{"formula": "gaseous MnI3", "case": "name: manganese triiodide", "xc": "G0W0@ωB97X-D3(BJ)//ωB97X-D3(BJ)", "remark": "not checked against measurements; spin-contaminated", "binding energy of occupied level 13 (counted from the highest, with levels of like energy grouped) [eV]": 11.7, "binding energy of occupied level 14 (counted from the highest, with levels of like energy grouped) [eV]": 12.1, "binding energy of occupied level 15 (counted from the highest, with levels of like energy grouped) [eV]": 12.9, "binding energy of occupied level 16 (counted from the highest, with levels of like energy grouped) [eV]": 13.6, "binding energy of occupied level 17 (counted from the highest, with levels of like energy grouped) [eV]": 13.6, "binding energy of occupied level 18 (counted from the highest, with levels of like energy grouped) [eV]": 20.4}
{"formula": "antipolar o-ZrO2 (Pbca) containing 3.12% Y and 3.12% Gd on a cation basis plus compensating V_O on 1.56% of the O sublattice", "case": "stress-free, one quasi-random Zr30YGdO63 cell", "xc": "HSE06 on r²SCAN+rVV10 geometries", "remark": "not checked against measurements; 4f levels left out", "highest filled level relative to the polar Pca21 phase's (aligned at the anions) [eV]": -0.10, "lowest empty level relative to the polar Pca21 phase's (aligned at the anions) [eV]": 0.02}
{"formula": "tetragonal diplatinum silicide (Pt2Si)", "sg": "I4/mmm", "case": "isolated [100] wire in vacuum, 1.09 nm in diameter,, 24 atoms per repeat, as Pt16Si8", "xc": "DFT-r2SCAN", "density of states at the Fermi level [states/(eV atom)]": 0.523}
{"formula": "clean GaN(10-10)", "case": "C atom (bonded to 3 F and C; one of 2 alike) of intact adsorbed hexafluoroacetylacetone (enol), coverage 1.01 per nm²", "xc": "PBEsol ΔSCF on r²SCAN+rVV10 geometries", "remark": "not checked against measurements; at best metastable, as a reacted form is lower; less sure, as electrons probably drifted into a level that the hole pulls down", "core-level C 1s binding-energy shift (relative to C bonded to 3 F and C in gaseous Hhfac, a mean over 2 such atoms) [eV]": -2.01}
{"formula": "the gas-phase protolysis W(OH)F5 + H2O → W(OH)2F4 + HF", "xc": "ωB97M-V//ωB97X-D3(BJ)", "remark": "this method missed its lab check on activation energies", "activation enthalpy at 298 K (from separated reactants, singlet path) [kJ/mol]": 58.9}
{"formula": "a shorted capacitor of wurtzite Al0.86B0.14N (0001) between Cu(111) electrodes", "case": "8 cation planes thick, ordered alloy with zigzag chains of the rarer cation, fcc Cu strained to fit the film, abrupt single-domain model, planes counted from the interface that the polarization points away from", "xc": "r²SCAN+rVV10", "remark": "not checked against measurements; the electrode is strained by up to 6.1%", "mean cation Bader charge in cation plane 7 [e]": 2.38, "mean cation Bader charge in cation plane 8 [e]": 2.21}
{"formula": "aluminium nitride (AlN)", "case": "Mn dopant on an Al site, charge 0, spin 2, about C3v symmetry, nucleus: Al with 4 N at 1.88 to 1.91 Å, 3.09 Å from the atom with the most spin, mean of 3 alike", "xc": "DFT-HSE06", "remark": "the isotropic part lacks core polarization", "principal ²⁷Al hyperfine value (smallest in size) [MHz]": 4.52, "principal ²⁷Al hyperfine value (middle in size) [MHz]": 4.72, "principal ²⁷Al hyperfine value (largest in size) [MHz]": 6.96}
{"formula": "the reaction ScCp3* → ScCp2* + (Cp)* on Al/Sc-terminated Al3Sc(111) precovered with 10.3 Sc per nm²", "case": "2.03 nm² cell", "xc": "harmonic transition-state theory on RPBE//rev-vdW-DF2", "remark": "an adsorbed state may be short-lived; it may split as it lands; the program warned about an electronic state; only an estimate, as no saddle converged; may be too fast, as any rise to the separated fragments isn't counted", "log10 of the forward rate constant in s⁻¹ (200 °C)": 12.9, "log10 of the forward rate constant in s⁻¹ (300 °C)": 13.0, "log10 of the forward rate constant in s⁻¹ (400 °C)": 13.1}
{"formula": "Ni interstitial in a-ZrSiO4", "case": "charge +3, Fermi level at mid-gap, mean over cells' lowest sites", "xc": "DFT-r2SCAN", "remark": "not checked against measurements; a learned potential made the glass; charge or spin leaves the guest in some cells; an electronic state is unsure", "solution energy (against bulk Ni) [eV]": 2.49, "solution energy (against a free Ni atom) [eV]": -2.10}
{"formula": "cubic yttrium sesquioxide", "sg": "Ia-3", "case": "O self-interstitial next to the O self-interstitial, charge -2, C1 symmetry, local vibrational mode: the 2nd highest of 4", "xc": "RPBE at r²SCAN's lattice", "remark": "its lab check passed, but had no case like this; may lie within the host's longitudinal optical band", "harmonic wavenumber [cm-1]": 635}
{"formula": "reaction ZrCp2* → Zr(Cp)* + (Cp)* on Al-terminated D023-ZrAl3(110)", "xc": "rev-vdW-DF2", "remark": "the saddle is mainly another motion than the bond's breaking", "Zr-C distance in the transition state (breaking bond) [Å]": 4.22, "magnitude of the transition state's imaginary frequency (rigid slab) [cm-1]": 59, "net Bader charge on the adsorbate in the transition state [e]": -0.09, "zero-point correction to the forward barrier [eV]": 0.00}
{"formula": "the reaction cyclo[C(CHCH2)CHCHCHCH]* → cyclo[C(CCH2)CHCHCHCH]* + H* on Ru/Si-terminated CsCl-type RuSi(110) precovered with 14.4 Si per nm²", "case": "0.97 nm² cell", "xc": "rev-vdW-DF2", "remark": "this method missed its lab check on clean surfaces' barriers; the surface itself rearranges; the layer rearranges into a higher form than its reference, and a lower one may exist; the barrier may be too high, as the path starts above the reactants' lowest state", "activation barrier from the adsorbed reactant [eV]": 1.65}